Calculated properties

Y4AgIn3 (Im-3m)
functional: phonons alone in r²SCAN, at 300 K
electronic mean free path ℓ at T = 300 K: 4.4 nm

YScSb (P4/nmm), (001) face
functional: r²SCAN+rVV10
surface formation energy: 1.00 J/m²

Ba2ZnAs2 (Ibam)
functional: r²SCAN
ρ: 5.29 g/cm³
decomposition energy (negative if stable): -64 meV/atom
atomisation energy per atom: 3.42 eV/atom

YZr3N4 (Pm-3m)
functional: linear response in PBEsol
electron-phonon interaction constant λ: 0.59

In2SbP (P-4m2), temperature: 300
functional: r²SCAN+rVV10
κ_L along c at 300 K (r2SCAN-BTE): 6.87 W/m-K

GaCrO3 (C2/m)
functional: r²SCAN
elastic shear modulus: 81 GPa
E: 212 GPa

Ni3GeS (Pmc2_1)
functional: GGA-PBEsol
volume: 13.2 Å³/atom

Hf5ZrN5 (C2/m)
functional: r²SCAN
ρ_ph(300 K) along the best-conducting direction (r2SCAN): 29.72 μΩ cm

MgSbF5 (P21/c)
functional: r²SCAN
E_form: -3.02 eV/atom

half-Heusler TaFeSb (F-43m)
functional: r²SCAN
ρ: 11.51 g/cm³
decomposition energy (negative if stable): -55 meV/atom
atomisation energy per atom: 5.24 eV/atom

MgAl10O16 (R3m)
functional: HSE
computed energy gap: 6.57 eV

MoCr2 (Fd-3m)
functional: G0W0 from r²SCAN
G0W0 quasiparticle lifetime of electrons 2 eV above the Fermi level: 5.1 fs
G₀W₀ IMFP for 2 eV electrons: 1.3 nm
G₀W₀ IMFP for 5 eV electrons: 0.8 nm
G0W0 hole lifetime at 2 eV: 6.0 fs
G0W0 hole inelastic mean free path at 2 eV: 1.1 nm

La5Sb3 (P6_3/mcm)
functional: r²SCAN
remark: the magnetic order is undecided
maximum atomic magnetic moment μ_max: 0.30 μ_B
volume magnetization μ_0M: 0.08 T
absolute spin polarisation at the Fermi level: 16 %
energy of the lowest non-ferromagnetic order relative to the ferromagnetic state: 2 meV per magnetic atom

CdAlSbTe (Pmn2_1)
functional: HSEsol
computed minimum vertical gap between the valence and conduction bands: 1.84 eV
computed E_gap with SO coupling: 1.61 eV
ρ: 5.20 g/cm³
decomposition energy (negative if stable): 7 meV/atom

La3AlO6 (Cmc2_1)
functional: r²SCAN
maximum directional lattice thermal conductivity at 300 K from the Boltzmann transport equation with r2SCAN: 4.10 W/m-K

SrAlTaO5 (C2/c)
functional: HSE
volume: 13.3 Å³/atom